diffusion of the interstitial F in bulk fluorite CoSi2 by PBEsol (remark: not checked against measurements; some host atoms leave their sites in the lowest form) → energy barrier for migration 1.47 eV
adlayer of dmap on Al-terminated NiAl(100), 1.0 nm² cell, dmap: 1-dimethylamino-2-propoxide by RPBE//rev-vdW-DF2 (remark: not checked against measurements) → adlayer energy of formation normalised per adsorbate, 1.0 adsorbates per nm², reference gases CH4, H2O, NH3 and H2 4.29 eV, adlayer energy of formation normalised per adsorbate, 2.0 adsorbates per nm², reference gases CH4, H2O, NH3 and H2 4.64 eV, adlayer energy of formation normalised per adsorbate, 3.0 adsorbates per nm², reference gases CH4, H2O, NH3 and H2 5.05 eV, adlayer energy of formation normalised per adsorbate, 4.0 adsorbates per nm², reference gases CH4, H2O, NH3 and H2 5.06 eV